First-principles data

r2SCAN meta-GGA predicts that the (101) surface of MnAl (P4/mmm) (8.5 Å film) has a calculated band gap E_g of 0.0 eV.

DFT (PBEsol) predicts that Cu4AgGd (F-43m) has a unit cell dimension a of 7.054 Å. When Cu4AgGd (F-43m) is measured, a = 7.163 Å (AuBe5 type, powder, X-ray diffraction).

r2SCAN meta-GGA predicts that a neutral Ta vacancy in SrTa2O6 (P4/mmm) (36-atom cell) has a calculated max. energy gap near E_F of 1.502 eV and a calculated energy gap between occupied and unoccupied states of 1.459 eV. Measurements on undoped SrTa2O6 (phase not stated) find a band gap of 4.4 eV (powder).

DFT (PBEsol) gives the Ti_V defect in VCoO4 (C2/m) (1/6 substitution) (remark: doubtful: the moment doesn't fit the electron count, so bands are partly filled on this k-mesh) a net spin magnetization integrated over the cell of 0.877 Bohr magnetons and a maximum atom-resolved spin moment of 0.228 Bohr magnetons.